Calculations on a Ga atom (neighbours O at 1.78, 1.86, 1.89 and 1.95 Å; nearest metal Zn at 3.11 Å; 4.55 Å from the defect) at an O vacancy (charge +1; the missing O was bonded to 3 Ga; nearest metals Ga at 1.5 Å, Ga at 1.7 Å, Ga at 3.0 Å, Ga at 3.2 Å and Ga at 3.6 Å) in amorphous gallium-zinc oxide (5:1 Ga:Zn) with HSE06 on r2SCAN geometries (remark: not checked against measurements; a learned potential made the glass; this method's Ga and In couplings were 30 to 70% too small in two measured radicals; the isotropic part lacks core polarization; this form is never the stable one in HSE06) yield an isotropic ⁶⁹Ga hyperfine interaction A_iso of 23.6 MHz, a ⁶⁹Ga hyperfine tensor principal component with the smallest absolute value of 21.7 MHz, an intermediate-magnitude principal value of the ⁶⁹Ga hyperfine tensor of 21.8 MHz and a largest-magnitude principal value of the ⁶⁹Ga hyperfine tensor of 27.3 MHz.
With HSE06 on r2SCAN geometries, we obtain for a Ga atom (neighbours O at 1.85, 1.89 and 1.92 Å; H at 1.56 Å; nearest metal In at 3.05 Å; 1.56 Å from the defect) at an O vacancy holding one H (charge 0; as H on metal; the missing O was bonded to 2 In and 1 Ga; nearest metals In at 2.1 Å, Ga at 2.2 Å, In at 2.4 Å, Zn at 3.8 Å and In at 3.9 Å) in a-InGaZnO (In:Ga:Zn = 10:1:1) (remark: not checked against measurements; a learned potential made the glass; it may ionize in a larger cell; this method's Ga and In couplings were 30 to 70% too small in two measured radicals; the isotropic part lacks core polarization; this form is never the stable one in HSE06) an isotropic ⁶⁹Ga hyperfine interaction A_iso of 96.0 MHz, a ⁶⁹Ga hyperfine tensor principal component with the smallest absolute value of 90.0 MHz, an intermediate-magnitude principal value of the ⁶⁹Ga hyperfine tensor of 91.0 MHz and a largest-magnitude principal value of the ⁶⁹Ga hyperfine tensor of 109 MHz.
Calculations on a Ga atom (neighbours O at 1.81, 1.88 and 2.11 Å; H at 1.63 Å; nearest metal Ga at 2.63 Å; 1.62 Å from the defect) at an O vacancy holding one H (charge 0; as H on metal; the missing O was bonded to 3 Ga; nearest metals Ga at 1.6 Å, Ga at 1.9 Å, Ga at 2.3 Å, In at 3.3 Å and In at 3.7 Å) in amorphous indium-gallium oxide (1:2 In:Ga) with DFT-r2SCAN (remark: not checked against measurements; a learned potential made the glass; it may ionize in a larger cell; this method's Ga and In couplings were 30 to 70% too small in two measured radicals; the isotropic part lacks core polarization; this form is never the stable one in HSE06) yield an isotropic ⁶⁹Ga hyperfine interaction A_iso of 237 MHz, a ⁶⁹Ga hyperfine tensor principal component with the smallest absolute value of 202 MHz, an intermediate-magnitude principal value of the ⁶⁹Ga hyperfine tensor of 206 MHz and a largest-magnitude principal value of the ⁶⁹Ga hyperfine tensor of 303 MHz.
With LAK on r2SCAN geometries, we obtain for a Ga atom (neighbours O at 1.78, 1.79 and 1.94 Å; nearest metal Ga at 2.70 Å; 1.83 Å from the defect) with the most spin in its sphere at an O vacancy with one H 2.1 Å away (charge 0; as H on metal; the missing O was bonded to 3 Ga; the metals nearest to the vacant site are Ga at 1.1 Å, Ga at 1.8 Å, Ga at 3.0 Å, Ga at 3.5 Å and Ga at 3.7 Å) in am-Ga2O3 (remark: not checked against measurements; a learned potential made the glass; the isotropic part lacks core polarization; this form is never the stable one in HSE06) an isotropic ⁶⁹Ga hyperfine interaction A_iso of 1002 MHz, a ⁶⁹Ga hyperfine tensor principal component with the smallest absolute value of 935 MHz, an intermediate-magnitude principal value of the ⁶⁹Ga hyperfine tensor of 943 MHz and a largest-magnitude principal value of the ⁶⁹Ga hyperfine tensor of 1128 MHz.